formula  space group  method  result
PuTiO3Cl  C2/m  DFT (r2SCAN)  density of states effective mass for electrons 5.3 mₑ; effective DOS Nc (T = 300 K) 3.1e+20 per cm³; splitting between the lowest CB and the next like-spin CB 0.01 eV; ΔE from CBM to opposite-spin CBM 0.16 eV; mh 37 mₑ; hole DOS mass mdh 13 mₑ
SmTbBr3  C2/m, monoclinic  r2SCAN+rVV10  density of states effective mass for electrons 4.7 mₑ; effective DOS Nc (T = 300 K) 2.6e+20 per cm³; CB1–CB2 separation 0.03 eV; mh 2.8 mₑ; hole DOS mass mdh 5.5 mₑ; NV (300 K) 3.3e+20 per cm³
Rb2NpSbTe4  P2/m, monoclinic  r2SCAN+rVV10  density of states effective mass for electrons 0.33 mₑ; effective DOS Nc (T = 300 K) 4.8e+18 per cm³; splitting between the lowest CB and the next like-spin CB 0.67 eV; mh 8.7 mₑ; hole DOS mass mdh 7.6 mₑ; NV (300 K) 5.3e+20 per cm³
BaAg2Te2  P-3m1, trigonal  r2SCAN+rVV10  density of states effective mass for electrons 0.15 mₑ; effective DOS Nc (T = 300 K) 1.5e+18 per cm³; CB1–CB2 separation 0.29 eV; mh 0.43 mₑ; hole DOS mass mdh 0.81 mₑ; NV (300 K) 1.8e+19 per cm³